Ag2MgSnTe4 (I-4, No. 82) by HSE06 hybrid DFT => computed minimum vertical gap between the valence and conduction bands 1.06 eV
Cu2MgCr4S8 (R-3m, No. 166) by HSE06 hybrid DFT => computed minimum vertical gap between the valence and conduction bands 1.62 eV
GaSCl (Pmn21, No. 31) by HSE06+D3 => computed minimum vertical gap between the valence and conduction bands 4.44 eV, crystallographic density Dx 3.28 g/cm3, formation energy ΔEcp relative to the most competing phases -30 meV/atom
Ba2MgAsP (Cmc21) by HSE06 hybrid DFT => computed minimum vertical gap between the valence and conduction bands 1.82 eV